- Ni4MnSi2Ge4 (I-42m): r2SCAN+rVV10 net magnetization 0.40 μ_B/atom
- Sn3Co2RuSc3 (P-62m): HSE06 net magnetization 0.19 μ_B/atom
- Ni6Pt2Fe (C2/m): PBEsol net magnetization 0.77 μ_B/atom
- CoMnSe2 (P-4m2), 2D sheet, thickness of 2 layers: MVS net magnetization 1.61 μ_B/atom
- In4Rh5Mn (P4/mmm), (110)-oriented surface, slab thickness = 4.5 Å: optB88-vdW net magnetization 0.41 μ_B/atom
- ZnAu2Mn (Fm-3m), (110)-oriented surface, slab thickness = 4.4 Å: PBEsol net magnetization 1.10 μ_B/atom
- ErH3O3 (P63/m), (0001)-oriented surface, slab thickness = 3.5 Å: r2SCAN (remark: not the ground state) net magnetization 0.43 μ_B/atom
- RuY3Ba, (001)-oriented slab, thickness: approx. 13 Å, indexing: ordered cell, substitution: Ca for outermost Ba: r2SCAN net magnetization 0.07 μ_B/atom
- Co5Mn (Amm2): LDA (remark: doubtful) net magnetization 0.66 μ_B/atom
- IrKF6 (R-3m), (11-20)-oriented surface, slab thickness = 3.8 Å: r2SCAN+rVV10 net magnetization 0.25 μ_B/atom
- Fe2CoPt3, (010) film, about 11 Å thick ({110} on the underlying tetragonal axes): HSE06 net magnetization 1.66 μ_B/atom
- Bi3Mn2 (R-3c): r2SCAN net magnetization 1.42 μ_B/atom
- Rh5Cr2 (C2/c), (001)-oriented surface, slab thickness = 16.9 Å: r2SCAN+rVV10 (remark: doubtful) net magnetization 0.46 μ_B/atom
- CoAu8 (I4/mmm): r2SCAN-L (remark: not the ground state) net magnetization 0.18 μ_B/atom
- CoPt4, (10-11) film, about 7 Å thick ({733} on the underlying cubic axes): HSE06 net magnetization 0.87 μ_B/atom
- Hg2U (P6/mmm): PBEsol+SOC net magnetization 0.99 μ_B/atom
- NiAgRb2F6 (Fm-3m), (110)-oriented surface, slab thickness = 8.9 Å: r2SCAN net magnetization 0.10 μ_B/atom
- Ag6Au2Mn (C2/m): EV93 net magnetization 0.47 μ_B/atom
- PtNi (I41/amd), (001)-oriented surface, slab thickness = 5.7 Å: PBEsol net magnetization 0.44 μ_B/atom
- CoCr2Ge (F-43m), (110)-oriented surface, slab thickness = 6.0 Å: r2SCAN (remark: doubtful) net magnetization 1.58 μ_B/atom
- H2MnOCl2 (Pnma), (100)-oriented surface, slab thickness = 8.9 Å: r2SCAN net magnetization 0.83 μ_B/atom
- FeSn (Cmmm): optB86b-vdW net magnetization 0.82 μ_B/atom
- Pt4Ni4Ga (I4/mmm), (100) surface, 7.8 Å film: HSE06 (remark: doubtful: the cells may be in different spin or electronic states, so their differences needn't come from the stated change) net magnetization 0.55 μ_B/atom
- NiBa2N2 (I4/mmm): r2SCAN net magnetization 0.40 μ_B/atom
- Pt2NiCo (P-1): PBEsol net magnetization 0.84 μ_B/atom
- RhOsSr2O6 (R-3): WC net magnetization 0.27 μ_B/atom
- CoCrV2 (P4/mmm): r2SCAN+rVV10 (remark: doubtful) net magnetization 0.27 μ_B/atom
- IrF4 (Fdd2), (100)-oriented surface, slab thickness = 7.0 Å: HSE06 net magnetization 0.47 μ_B/atom
- Co3Cr (P63/mmc): LDA net magnetization 0.00 μ_B/atom
- ordered Ba0.5Ca1.5SrFeO6 (P-4): vdW-DF (remark: doubtful) net magnetization 0.40 μ_B/atom
- V3CaO8 (C2/m): PBEsol net magnetization 0.08 μ_B/atom
- MoTiV2O8 (Cmm2), (010)-oriented surface, slab thickness = 9.9 Å: r2SCAN net magnetization 0.28 μ_B/atom